DFT-r2SCAN run on KAu4In2 [#140] finished: permittivity at 633 nm (ε1) = -2.8, permittivity at 633 nm (ε2) = 12
DFT-r2SCAN run on CuAu5In2 [#55] finished: permittivity at 633 nm (ε1) = -16, permittivity at 633 nm (ε2) = 14